Ba5SrGaBiO2 in Pmm2, No. 25 by SevenNet-l3i5 (machine-learned potential) (remark: doubtful: the cell and its end members may not have kept one structure) => energy of mixing from Ba6GaBiO2 and Sr6GaBiO2 in the P4/mmm structure 7.631 meV/atom